Computed values

Task: estimate the r²SCAN+rVV10 result for Sb_5 adsorbed on the (2×1) O/W(110) surface with 0.50 ML O in triply coordinated sites (lowest-energy structure found, unreacted with the surface) (remark: this method missed its lab check; the flat form isn't level).
Answer: binding energy per atom against isolated adatoms (positive if bound) -0.30 eV, binding energy per atom against free atoms (positive if bound) 3.13 eV and energy to split into adsorbed clusters of 3 and 2 atoms -1.23 eV

Task: estimate the r²SCAN+rVV10 result for Mg_6/β-Si₃N₄(10-10), NH₂ density 4.5 nm⁻², NH density 4.5 nm⁻² (lowest-energy structure found, unreacted with the surface) (remark: this method missed its lab check).
Answer: binding energy per atom against isolated adatoms (positive if bound) 0.55 eV, energy to detach one atom as an isolated adatom 0.63 eV, energy per atom relative to the bulk metal 0.91 eV, binding energy per atom against free atoms (positive if bound) 0.91 eV, energy to split into adsorbed clusters of 4 and 2 atoms 0.93 eV and energy to split into adsorbed clusters of 3 and 3 atoms 1.04 eV

Q: What does RPBE give for a 5-atom In cluster on bare β-Mo₂N(001) (lowest-energy structure found, unreacted with the surface) (remark: the same calculation in r2SCAN+rVV10 missed its lab check)?
A: The binding energy per atom against isolated adatoms (positive if bound) is 0.11 eV, the energy to detach one atom as an isolated adatom is 0.11 eV, the binding energy per atom against free atoms (positive if bound) is 2.30 eV and the energy to split into adsorbed clusters of 3 and 2 atoms is 0.30 eV.

Q: What does PBEsol give for the RuAl(110)-supported Sn_3 cluster (bare support) (lowest-energy structure found, unreacted with the surface) (remark: the same calculation in r2SCAN+rVV10 missed its lab check)?
A: The binding energy per atom against isolated adatoms (positive if bound) is -0.09 eV and the energy to detach one atom as an isolated adatom is -0.13 eV.

Task: estimate the r²SCAN+rVV10 result for 6-atom Fe cluster on α-SiO₂(101) (cristobalite) with a surface F density of 4.9 nm⁻² (lowest-energy structure found, unreacted with the surface) (remark: this method missed its lab check).
Answer: binding energy per atom against isolated adatoms (positive if bound) 2.41 eV, energy per atom relative to the bulk metal 2.29 eV and binding energy per atom against free atoms (positive if bound) 2.60 eV

Q: What does PBEsol give for an adsorbed 2-atom Ag cluster on hydroxylated monoclinic-phase HfO₂(-111) carrying 2.3 terminal and 2.3 bridging OH per nm² (lowest-energy structure found, unreacted with the surface) (remark: the same calculation in r2SCAN+rVV10 missed its lab check)?
A: The binding energy per atom against isolated adatoms (positive if bound) is 1.01 eV, the energy to detach one atom as an isolated adatom is 2.01 eV, the energy per atom relative to the bulk metal is 1.43 eV and the binding energy per atom against free atoms (positive if bound) is 1.65 eV.

Q: What does r²SCAN+rVV10 give for an adsorbed manganese cluster of 2 atoms on the clean W-terminated WC(0001) surface (lowest-energy structure found, unreacted with the surface) (remark: this method missed its lab check)?
A: The binding energy per atom against isolated adatoms (positive if bound) is 0.08 eV, the energy to detach one atom as an isolated adatom is 0.16 eV and the binding energy per atom against free atoms (positive if bound) is 3.14 eV.

Task: estimate the RPBE result for Sn2/Ir(111) (lowest-energy structure found, unreacted with the surface) (remark: the same calculation in r2SCAN+rVV10 missed its lab check).
Answer: binding energy per atom against isolated adatoms (positive if bound) 0.03 eV, energy to detach one atom as an isolated adatom 0.05 eV and binding energy per atom against free atoms (positive if bound) 4.10 eV

Task: estimate the PBEsol result for Sn2 adsorbed on clean wurtzite ZnO(10-10) (lowest-energy structure found, unreacted with the surface) (remark: the same calculation in r2SCAN+rVV10 missed its lab check; rests on an intact structure that is metastable against reacting with the surface).
Answer: binding energy per atom against isolated adatoms (positive if bound) 0.46 eV and energy to detach one atom as an isolated adatom 0.91 eV

Task: estimate the RPBE result for Nb 4-atom cluster supported on TiN(111) with a complete NH layer occupying the next layer of N sites (lowest-energy structure found, unreacted with the surface) (remark: the same calculation in r2SCAN+rVV10 missed its lab check; a much lower form may have been missed; a larger cell may hold a lower, longer shape; rests on an intact structure that is metastable against reacting with the surface; an idealized termination).
Answer: binding energy per atom against isolated adatoms (positive if bound) 0.38 eV, energy to detach one atom as an isolated adatom 0.76 eV, energy per atom relative to the bulk metal 1.78 eV, binding energy per atom against free atoms (positive if bound) 4.61 eV and energy to split into adsorbed clusters of 2 and 2 atoms 0.96 eV

Task: estimate the PBEsol result for a 5-atom Nb cluster on Ti(0001) (lowest form found, unreacted with the surface) (remark: the same calculation in r2SCAN+rVV10 missed its lab check; the program warned about an electronic state; the slab's magnetism may be an artefact).
Answer: binding energy per atom against isolated adatoms (positive if bound) 0.91 eV, energy to detach one atom as an isolated adatom 1.09 eV, energy per atom relative to the bulk metal 0.68 eV, binding energy per atom against free atoms (positive if bound) 7.03 eV and energy to split into adsorbed clusters of 3 and 2 atoms 1.03 eV

Q: What does r²SCAN+rVV10 give for the TiC(100)-supported Mg_2 cluster (bare support) (lowest-energy structure found, unreacted with the surface) (remark: this method missed its lab check)?
A: The binding energy per atom against isolated adatoms (positive if bound) is 0.26 eV, the energy to detach one atom as an isolated adatom is 0.52 eV, the energy per atom relative to the bulk metal is 0.39 eV and the binding energy per atom against free atoms (positive if bound) is 1.43 eV.

Q: What does RPBE give for the ZrN(100)-supported Sn_5 cluster (bare support) (lowest-energy structure found, unreacted with the surface) (remark: the same calculation in r2SCAN+rVV10 missed its lab check)?
A: The binding energy per atom against isolated adatoms (positive if bound) is -0.07 eV, the binding energy per atom against free atoms (positive if bound) is 2.77 eV and the energy to split into adsorbed clusters of 3 and 2 atoms is -0.03 eV.

Task: estimate the RPBE result for a 4-atom Sn cluster on bare CoSi2(111), ending in a Si-Co-Si trilayer (lowest form found, unreacted with the surface) (remark: the same calculation in r2SCAN+rVV10 missed its lab check).
Answer: binding energy per atom against isolated adatoms (positive if bound) -0.55 eV, energy to detach one atom as an isolated adatom -0.51 eV, binding energy per atom against free atoms (positive if bound) 3.31 eV and energy to split into adsorbed clusters of 2 and 2 atoms 0.41 eV